| crystal | space group | case | method | remark | result |
|---|---|---|---|---|---|
| B19 TiPt | Pmma | - | rev-vdW-DF2 | - | density of states within about 0.4 eV of the Fermi level 1.005 states/eV per atom |
| ordered Zr0.5Ti0.5Si | P2_1/m | - | LDA | - | density of states within about 0.4 eV of the Fermi level 0.368 states/eV per atom |
| ordered Ta0.5Nb0.5SSe | P3m1 | - | LDA | doubtful | density of states within about 0.4 eV of the Fermi level 0.673 states/eV per atom |
| β′-TiNi2Al | - | neutral vacancy on the Ni sublattice, supercell of 32 atoms | PBEsol | - | density of states within about 0.4 eV of the Fermi level 0.778 states/eV per atom |
| WMo2CrN4 | P3m1 | - | r²SCAN | doubtful | density of states within about 0.4 eV of the Fermi level 0.534 states/eV per atom |
| NdPd2Si2 | I4/mmm | +1.6% biaxial strain in the (001) plane | LDA | - | density of states within about 0.4 eV of the Fermi level 2.240 states/eV per atom; spin polarisation near the Fermi level 72.62 %; largest spin moment on one atom 3.187 μB |
| ordered Ta0.5Nb0.5SF2 | P4/mmm | neutral Ta self-interstitial, supercell of 32 atoms | LDA | - | density of states within about 0.4 eV of the Fermi level 0.482 states/eV per atom |
| Al | - | - | PBE | - | density of states within about 0.4 eV of the Fermi level 0.415 states/eV per atom |
| Ba2FeNbO6 | P4/mmm | - | PBE | - | density of states within about 0.4 eV of the Fermi level 0.204 states/eV per atom; spin polarisation near the Fermi level -42.03 %; largest spin moment on one atom 3.537 μB |
| GaAl2H9 | P-3m1 | - | r²SCAN | - | density of states within about 0.4 eV of the Fermi level 0.024 states/eV per atom |
| Ni6In2BiSb | P2 | neutral vacancy on the In sublattice (site 2 of 2), supercell of 30 atoms | LDA | - | density of states within about 0.4 eV of the Fermi level 0.709 states/eV per atom |
| AgCuAl | Imm2 | neutral Al-on-Cu antisite defect, supercell of 27 atoms | PBEsol | - | density of states within about 0.4 eV of the Fermi level 0.230 states/eV per atom |
| PdIrGe | Pm | - | PBEsol | - | density of states within about 0.4 eV of the Fermi level 0.599 states/eV per atom |
| TaRu3 | Pm-3m | - | PBEsol | - | density of states within about 0.4 eV of the Fermi level 1.110 states/eV per atom |
| ordered PtS0.5SeTe0.5 | Pm | substitutional As impurity at the Te site, 25% As doping | PBE+D3(BJ) | - | density of states within about 0.4 eV of the Fermi level 0.265 states/eV per atom |
| PdCuSi2Ge2 | R3m | - | optB86b-vdW | - | density of states within about 0.4 eV of the Fermi level 0.356 states/eV per atom |
| TiCrP | P-62m | substitutional As impurity at the P site (6-fold site), 16.7% As doping | r2SCAN+rVV10 | - | density of states within about 0.4 eV of the Fermi level 0.605 states/eV per atom |
| MgCu2ZrC2 | P4/mmm | - | optB88-vdW | - | density of states within about 0.4 eV of the Fermi level 0.474 states/eV per atom |
| HfZrC | Pmn2_1 | substitutional W impurity at the Hf site, site fraction 1/8 | PBE | - | density of states within about 0.4 eV of the Fermi level 0.589 states/eV per atom |
| TaW2ZrSe6S2 | Pm | - | r2SCAN+rVV10 | - | density of states within about 0.4 eV of the Fermi level 0.445 states/eV per atom |
| Zr4CdSnC2 | P-6m2 | - | PBEsol | - | density of states within about 0.4 eV of the Fermi level 0.473 states/eV per atom |
| Fe3N | P6322 | C substituting for N, 16.7% C | PBEsol | - | density of states within about 0.4 eV of the Fermi level 0.911 states/eV per atom; spin polarisation near the Fermi level -33.54 %; net spin moment of the cell 34.43 μB; largest spin moment on one atom 1.960 μB |
| MoP | P6_3/mmc | substitutional C impurity at the P site, 25% C doping | revPBE | - | density of states within about 0.4 eV of the Fermi level 0.419 states/eV per atom |
| YCI | C2/m | - | LDA | - | density of states within about 0.4 eV of the Fermi level 0.256 states/eV per atom |
| ordered Ta0.5Nb0.5As0.5P0.5 | Imm2 | neutral As-on-P antisite defect, supercell of 36 atoms | PBE | - | density of states within about 0.4 eV of the Fermi level 0.234 states/eV per atom |
| FePtPd2Ni4 | P4mm | neutral vacancy on the Ni sublattice (next to 4 Ni, 4 Pd and 4 Pt), supercell of 32 atoms | PBEsol | - | density of states within about 0.4 eV of the Fermi level 1.185 states/eV per atom; spin polarisation near the Fermi level -43.06 %; net spin moment of the cell 25.38 μB; largest spin moment on one atom 2.940 μB |
| Ti3Co3Ge2Si | P-6 | - | LAK | - | density of states within about 0.4 eV of the Fermi level 0.665 states/eV per atom |
| WMo4 | C2/m | - | PBE | - | density of states within about 0.4 eV of the Fermi level 0.626 states/eV per atom |
| NbW2S4Se2 | Cm | - | PBE+rVV10L | - | density of states within about 0.4 eV of the Fermi level 0.310 states/eV per atom |
| GeSb2Te4 | R-3m | neutral vacancy on the Te sublattice (next to 3 Ge and 3 Te), supercell of 28 atoms | PBE | - | density of states within about 0.4 eV of the Fermi level 0.511 states/eV per atom |
| Ga2CO | P3m1 | neutral Li interstitial defect, supercell of 36 atoms | PBE+D3(BJ) | - | density of states within about 0.4 eV of the Fermi level 0.095 states/eV per atom |
| MgCu3S2Se2 | P3m1 | substitutional Bi impurity at the Mg site, site fraction 1/4 | r2SCAN+SOC | - | density of states within about 0.4 eV of the Fermi level 0.579 states/eV per atom |